Simulation summary

Crystal	Symmetry	Theory	Remark	Heat of formation [eV atom⁻¹]
monoclinic Bi4O4SeTe	No. 12	WC	doubtful: it includes the strain energy of another functional's geometry	-0.96